When WTi3Si3Ge in Pm (+2.4% biaxial strain in the (001) plane) is calculated with RPBE+SOC, the DOS near EF (about ±0.2 eV) is 0.646 states/eV per atom.
When Pd4GeSi3 in Pm is calculated with LAK, the DOS near EF (about ±0.2 eV) is 0.230 states/eV per atom.
We ran PBE+D3(BJ) on rock-salt boron phosphide and found that its DOS near EF (about ±0.2 eV) is 0.372 states/eV per atom, its ⟨vF⟩ is 10.84 10⁵ m/s and its E − EWZ is 1028 meV per atom.
When WN (phase not stated) is measured, the Young's modulus is 390 GPa (single crystal). When delta-tungsten mononitride is calculated with LDA, the DOS near EF (about ±0.2 eV) is 0.485 states/eV per atom, the ⟨vF⟩ is 7.351 10⁵ m/s, the Voigt–Reuss–Hill shear modulus is 189.6 GPa, the Young's modulus (Voigt–Reuss–Hill average) is 495.1 GPa, the C11 is 711.7 GPa and the C12 is 214.2 GPa.
When tetragonal TiNbN2 (titanium niobium nitride) in P4/mmm ([110] axis strained uniaxially by -0.5%) is calculated with r2SCAN, the DOS near EF (about ±0.2 eV) is 0.436 states/eV per atom and the ⟨vF⟩ is 8.302 10⁵ m/s.
We ran LAK on orthorhombic HfWO4 (hafnium tungsten oxide) in Cmmm and found that its DOS near EF (about ±0.2 eV) is 0.678 states/eV per atom.
When orthorhombic NbMo5 intermetallic in Cmmm is calculated with LDA, the DOS near EF (about ±0.2 eV) is 0.532 states/eV per atom.
When MoTaS2Se2 in P-6m2 is calculated with PBE+D3(BJ), the DOS near EF (about ±0.2 eV) is 0.447 states/eV per atom.
We ran PBE+D3(BJ) on monoclinic ZrMoS4 (zirconium molybdenum sulfide) in Cm (cell parameters taken from TiMoS4) and found that its DOS near EF (about ±0.2 eV) is 0.510 states/eV per atom.
We ran optB88-vdW on TaMoSe4 in P-6m2 and found that its DOS near EF (about ±0.2 eV) is 0.439 states/eV per atom.
When cubic sodium in Im-3m is calculated with TPSS (remark: doubtful: the cell isn't fully relaxed), the DOS near EF (about ±0.2 eV) is 0.479 states/eV per atom and the ⟨vF⟩ is 10.38 10⁵ m/s.
We ran PBEsol on a sheet of NbOS (-2.4% biaxial strain in its plane) and found that its DOS near EF (about ±0.2 eV) is 1.139 states/eV per atom, its strain energy Es is 21.96 meV per atom and its average in-plane stress σ2D (+ tensile, − compressive) is -5.434 N/m.
When WTiSSe3 in P3m1 is calculated with optB88-vdW, the DOS near EF (about ±0.2 eV) is 0.346 states/eV per atom.
When hcp cadmium (at 6 GPa) is calculated with PBE, the DOS near EF (about ±0.2 eV) is 0.196 states/eV per atom and the ⟨vF⟩ is 14.29 10⁵ m/s.
When hexagonal Ir6TiSi2 (iridium titanium silicide) in P-6 (at 9 GPa) is calculated with PBE, the DOS near EF (about ±0.2 eV) is 0.817 states/eV per atom.
We ran r2SCAN on hexagonal TiCrP (titanium chromium phosphide) in P-62m (at 5 GPa) and found that its DOS near EF (about ±0.2 eV) is 0.472 states/eV per atom.
When tetragonal MoAlN (molybdenum aluminum nitride) in P4/nmm is calculated with PBE, the DOS near EF (about ±0.2 eV) is 0.437 states/eV per atom.
When tetragonal SrAl4 intermetallic in I4/mmm (+0.8% (100) biaxial strain) is calculated with LDA, the DOS near EF (about ±0.2 eV) is 0.265 states/eV per atom, the strain energy Es is 0.809 meV per atom and the avg. in-plane stress (+ = tension) is 0.831 GPa.
When tetragonal TiCrN2 (titanium chromium nitride) in P4/mmm is calculated with r2SCAN, the DOS near EF (about ±0.2 eV) is 0.290 states/eV per atom, the ⟨vF⟩ is 6.226 10⁵ m/s, the spin polarization near EF is -21.80 % and the maximum atom-resolved spin moment is 2.601 μ_B.
When WC-type vanadium nitride is calculated with PBEsol (remark: doubtful), the DOS near EF (about ±0.2 eV) is 0.147 states/eV per atom.
We ran PW91 on Fe4CoMnNi2 in P4/mmm and found that its DOS near EF (about ±0.2 eV) is 1.259 states/eV per atom, its spin polarization near EF is -44.78 % and its maximum atom-resolved spin moment is 2.690 μ_B.
When tetragonal AgInV2O6 (silver indium vanadium oxide) in P4/mmm (at 4 GPa) is calculated with PBE, the DOS near EF (about ±0.2 eV) is 0.386 states/eV per atom and the spin polarization near EF is -5.30 %.
We ran PBEsol on Ti3Nb2Cu5 in P3m1 and found that its DOS near EF (about ±0.2 eV) is 0.962 states/eV per atom.
When tetragonal ZnCu3O4 (zinc copper oxide) in I4mm is calculated with PBE+D3(BJ), the DOS near EF (about ±0.2 eV) is 0.391 states/eV per atom.
We ran r2SCAN on rhombohedral RuNiCu2 intermetallic in R3m and found that its DOS near EF (about ±0.2 eV) is 0.915 states/eV per atom and its ⟨vF⟩ is 3.468 10⁵ m/s.
We ran PBEsol on AgLiTa2S6 in Cmmm and found that its DOS near EF (about ±0.2 eV) is 0.210 states/eV per atom.
When monoclinic CoGe3Pt3Si in Pm (cell parameters taken from CoNi3SiGe3) is calculated with LDA, the DOS near EF (about ±0.2 eV) is 0.235 states/eV per atom.
We ran r2SCAN on monoclinic PtPdSi2 (platinum palladium silicide) in P2_1 and found that its DOS near EF (about ±0.2 eV) is 0.239 states/eV per atom.
When rhombohedral AsGa4N3 in R3m is calculated with PBE, the DOS near EF (about ±0.2 eV) is 0.124 states/eV per atom.
We ran PBEsol on hexagonal RhCo intermetallic in P-6m2 (+2% (0001) biaxial strain) and found that its DOS near EF (about ±0.2 eV) is 1.162 states/eV per atom, its ⟨vF⟩ is 3.394 10⁵ m/s, its spin polarization near EF is -17.94 % and its maximum atom-resolved spin moment is 1.996 μ_B.
When RuNiAl2 in P4/mmm (+1.6% uniaxial strain along [001], other dimensions held) is calculated with PW91, the DOS near EF (about ±0.2 eV) is 0.372 states/eV per atom, the ⟨vF⟩ is 5.122 10⁵ m/s, the strain energy Es is 3.292 meV per atom and the stress along the uniaxial loading direction (positive for tension) is 4.754 GPa.
When Pd (Fm-3m) is measured, the shear modulus is 43 GPa (polycrystal, 298 K, coarse-grained, ultrasonic), the Young's modulus is 121 GPa, the C11 is 227 GPa (fcc, 300 K) and the C12 is 176.1 GPa (fcc). When Pd in Fm-3m is calculated with PBEsol, the DOS near EF (about ±0.2 eV) is 2.152 states/eV per atom, the ⟨vF⟩ is 2.942 10⁵ m/s, the Voigt–Reuss–Hill shear modulus is 59.10 GPa, the Young's modulus (Voigt–Reuss–Hill average) is 161.7 GPa, the C11 is 246.9 GPa and the C12 is 182.0 GPa.